Y5Sb4S [I4/m] by r²SCAN -> volume 28 Å³/atom